Computed values

Within HSE06 hybrid DFT, Ag on Al's site in wurtzite AlN (P63mc) (charge -1, spin 1/2, about C3v symmetry, nucleus: N with 3 Al at 1.86 to 1.87 Å and 1 Ag at 2.14 Å, with the most spin) is found to have an isotropic ¹⁴N hfcc of 21.5 MHz, a ¹⁴N dipolar HFCC A_dip (A∥ = A_iso + 2A_dip) of 18.8 MHz, a ¹⁴N nuclear quadrupole coupling constant of 3.48 MHz, an EFG asymmetry parameter η of 0.00, a Voronoi atomic spin population ρ of 0.372 electrons and a net s-electron spin within the atom's projector augmented-wave sphere of 0.012 electrons. Within DD-PBE0 on HSE06 geometries, a Si(B)-C(N) pair in cubic BN (charge +1, spin 1/2, about C3v symmetry, nucleus: N with 4 B at 1.56 Å, 4.24 Å from the atom with the most spin, mean of 3 alike) (remark: probably depends on the cell's size) is found to have an isotropic ¹⁴N hfcc of 0.71 MHz, a ¹⁴N dipolar HFCC A_dip (A∥ = A_iso + 2A_dip) of 1.03 MHz, a ¹⁴N nuclear quadrupole coupling constant of 0.18 MHz and a Voronoi atomic spin population ρ of 0.015 electrons. A Si(N)-Si(N) pair in beta-Si3N4 (charge +1, spin 1/2, on the N site with 3 Si at a mean 1.73 Å and the N site with 3 Si at a mean 1.73 Å, about C3 symmetry, nucleus: N with 3 Si at 1.78 Å, 2.94 Å from the atom with the most spin) was studied in HSE06 hybrid DFT (remark: this charge is never the stable one), where its isotropic ¹⁴N hfcc equals 6.67 MHz, its ¹⁴N dipolar HFCC A_dip (A∥ = A_iso + 2A_dip) equals 2.92 MHz, its ¹⁴N nuclear quadrupole coupling constant equals -1.53 MHz, its EFG asymmetry parameter η equals 0.00, its Voronoi atomic spin population ρ equals 0.055 electrons and its net s-electron spin within the atom's projector augmented-wave sphere equals 0.003 electrons. Within HSE06 hybrid DFT, a Mg(Ga)-F(N) pair in GaN (charge 0, spin 1/2, about C1 symmetry, nucleus: N with 4 Ga at 1.94 to 1.95 Å, 1.95 Å from the atom with the most spin) (remark: this charge is never the stable one) is found to have an isotropic ¹⁴N hfcc of 26.9 MHz, a ¹⁴N dipolar HFCC A_dip (A∥ = A_iso + 2A_dip) of 2.90 MHz, a ¹⁴N nuclear quadrupole coupling constant of -0.20 MHz, an EFG asymmetry parameter η of 0.18, a Voronoi atomic spin population ρ of 0.065 electrons and a net s-electron spin within the atom's projector augmented-wave sphere of 0.009 electrons.